Computed values

r²SCAN+U+rVV10 gives trigonal Mn2 O6 Pd1 in P-31m, No. 162 a distance to the next valence band of its spin of 0.19 eV.